Calculated properties

ordered In1.5Al1.5NSb2 (space group P3m1, #156) / r2SCAN / crystallographic density D_x 5.172 g/cm^3 / average nearest-neighbor distance ⟨d_NN⟩ 2.353 Å / lattice parameter along the a axis 4.130 Å / c-axis length 20.44 Å / ⟨d⟩ from the N site to its 4 NNs 2.294 Å
Ga2SeTe2 (space group R3m, #160) / rev-vdW-DF2 / crystallographic density D_x 6.184 g/cm^3 / average nearest-neighbor distance ⟨d_NN⟩ 2.704 Å / lattice parameter along the a axis 3.910 Å / c-axis length 28.82 Å / ⟨d⟩ from the Ga site to its 6 NNs 2.809 Å
MgAl2 (space group Fd-3m), -0.75% biaxial strain in the (001) plane / PBEsol / crystallographic density D_x 2.357 g/cm^3 / average nearest-neighbor distance ⟨d_NN⟩ 2.833 Å / d_min(Mg–first shell) 3.144 Å / maximum first-shell Mg–neighbour separation r_max 3.296 Å / strain perpendicular to the (001) plane 0.841 %
ordered SrZr0.5Ti0.5O3 (space group P4mm, #99) / PBE / crystallographic density D_x 5.039 g/cm^3 / average nearest-neighbor distance ⟨d_NN⟩ 2.110 Å / lattice parameter along the a axis 4.038 Å / c-axis length 8.292 Å / shortest Ti nearest-neighbor distance 1.809 Å
AlTaO4 (space group P-4m2) / PBE / crystallographic density D_x 7.456 g/cm^3 / average nearest-neighbor distance ⟨d_NN⟩ 1.916 Å / lattice parameter along the a axis 3.410 Å / c-axis length 5.209 Å / ⟨d⟩ from the Al site to its 4 NNs 1.918 Å; vs measured: AlTaO4 (alumotantite, Pbcn): density = 7.47 g/cm³
magnesium chromium selenide MgCr4Se8 (space group R3m, #160) / PBE / crystallographic density D_x 5.146 g/cm^3 / average nearest-neighbor distance ⟨d_NN⟩ 2.528 Å / lattice parameter along the a axis 7.284 Å / c-axis length 18.20 Å / average distance from the Se site to the atoms in its nearest-neighbour shell 2.556 Å
lanthanum titanium ruthenium oxide La2TiRuO6 (space group P4/mmm, #123) / PBE / crystallographic density D_x 6.950 g/cm^3 / average nearest-neighbor distance ⟨d_NN⟩ 2.115 Å / lattice parameter along the a axis 3.997 Å / c-axis length 7.816 Å / ⟨d⟩ from the Ru site to its 6 NNs 2.001 Å
neodymium vanadium oxide Nd2V2O7 (space group Fd-3m, #227), -3% biaxial strain in the (001) plane / PBEsol / crystallographic density D_x 6.701 g/cm^3 / average nearest-neighbor distance ⟨d_NN⟩ 1.979 Å / d_min(Nd–first shell) 2.164 Å / maximum first-shell Nd–neighbour separation r_max 2.164 Å / strain perpendicular to the (001) plane 2.616 %
KLaZr2O6 (space group Fm-3m) / PBE / crystallographic density D_x 5.251 g/cm^3 / average nearest-neighbor distance ⟨d_NN⟩ 2.254 Å / lattice parameter along the a axis 8.327 Å / shortest Zr nearest-neighbor distance 2.082 Å
calcium titanium lead oxide Ca2TiPbO6 (space group Fm-3m, #225) / PBEsol / crystallographic density D_x 5.525 g/cm^3 / average nearest-neighbor distance ⟨d_NN⟩ 2.122 Å / lattice parameter along the a axis 8.033 Å / ⟨d⟩ from the Ca site to its 12 NNs 2.841 Å
intermetallic AgCuSn8 (space group C222, #21) / PBEsol / crystallographic density D_x 7.709 g/cm^3 / average nearest-neighbor distance ⟨d_NN⟩ 2.769 Å / lattice parameter along the a axis 6.447 Å / cell length b 11.59 Å / c-axis length 6.463 Å / ⟨d⟩ from the Ag site to its 8 NNs 2.886 Å
bismuth scandium aluminum oxide Bi2ScAlO6 (space group P-6m2, #187) / PBEsol / crystallographic density D_x 7.116 g/cm^3 / average nearest-neighbor distance ⟨d_NN⟩ 2.045 Å / lattice parameter along the a axis 3.574 Å / c-axis length 12.36 Å / ⟨d⟩ from the Bi site to its 6 NNs 2.364 Å
nickel cadmium aluminum carbide Ni6CdAlC2 (space group P4/mmm, #123) / PBE / crystallographic density D_x 7.703 g/cm^3 / average nearest-neighbor distance ⟨d_NN⟩ 2.054 Å / lattice parameter along the a axis 3.812 Å / c-axis length 7.647 Å / ⟨d⟩ from the Cd site to its 12 NNs 2.783 Å
yttrium tantalum carbide YTaC2 (space group R-3m, #166) / PBEsol / crystallographic density D_x 9.502 g/cm^3 / average nearest-neighbor distance ⟨d_NN⟩ 2.294 Å / lattice parameter along the a axis 3.271 Å / c-axis length 16.63 Å / ⟨d⟩ from the Ta site to its 6 NNs 2.240 Å
barium zirconium tin oxide Ba2ZrSnO6 (space group Fm-3m, #225) / PBE / crystallographic density D_x 6.506 g/cm^3 / average nearest-neighbor distance ⟨d_NN⟩ 2.272 Å / lattice parameter along the a axis 8.400 Å / ⟨d⟩ from the Sn site to its 6 NNs 2.096 Å
NbPt3S4Se4 (space group P2/m, #10) / rVV10 / crystallographic density D_x 7.334 g/cm^3 / average nearest-neighbor distance ⟨d_NN⟩ 2.517 Å / lattice parameter along the a axis 6.313 Å / cell length b 3.658 Å / c-axis length 11.00 Å / interaxial angle β in the conventional cell 90.30 deg